Crystal, Space group, Functional, Volume [Å³/atom]
IrSiSr, "P2_13, #198", r2SCAN+D3(BJ), 22